Computed values

| crystal | system | method | remark | mean O 1s binding energy of 32 sites minus that of all O atoms in the defect-free film [eV] | O 1s core-level binding energy shift relative to the O average in the defect-free film (minimum over 32 sites) [eV] | maximum ΔEB(O 1s) over 32 sites, referenced to the mean for O in the defect-free film [eV] |
|---|---|---|---|---|---|---|
| amorphous InGaZnO4 of low density (5.53 g/cm³) | O atom (of those within 4 Å) whose 1s level changes most at interstitial H (charge -1) | r2SCAN ΔSCF | not checked against measurements; a learned potential made the glass; without the cell's charged background, about 0.2 eV higher per unit of positive charge; some sites include a lasting rearrangement of the glass; most sites probably have a lower form | -0.42 | -1.10 | 0.19 |